AlBiO₆Sr₂ in I4/m, No. 87; SCAN (remark: doubtful); hole effective mass (harmonic mean over directions): 1.240 m₀
CsAg2F3 in Immm; MS1 (remark: doubtful); hole effective mass (harmonic mean over directions): 2.095 m₀
NaLaTe2 in R-3m; WC; hole effective mass (harmonic mean over directions): 0.839 m₀
BaRb₂S₄Th in P2/m, No. 10; DFT (r2SCAN) (remark: doubtful); hole effective mass (harmonic mean over directions): 1.115 m₀